DFT results

Crystal, Symmetry, Theory, Pressure shift rate of the highest-frequency vibrational mode [cm-1/GPa], −∂ln ν/∂ln V for the topmost phonon mode, Minimum phonon Gruneisen parameter with a low-frequency cutoff of 50 cm-1, Bulk modulus of elasticity [GPa]
CsNiBr3, P63/mmc, r²SCAN+U+rVV10, 7.5, 0.68, 0.3, 20
magnesium nickel oxide (Mg6NiO8), Fm-3m, r²SCAN+U, 4.2, 1.11, 0.52, 155
NbS2Br2, C2/m, r²SCAN+rVV10, 2.7, 0.10, 0.09, 22
calcium vanadium oxide (CaV3O7), Pnma, r²SCAN+U, 0.5, 0.02, -1.1, 42
InSb2Se3, P-3m1, r²SCAN+rVV10, -0.4, -0.04, -0.19, 25
intermetallic Fe7Ir, Im-3m, r²SCAN, 3.3, 2.05, 1.0, 193
scandium hafnium nitride (ScHf6N8), Fm-3m, r²SCAN, 3.8, 1.54, 0.55, 253
Zr3GaC2, P63/mmc, r²SCAN, 4.0, 1.04, 0.98, 154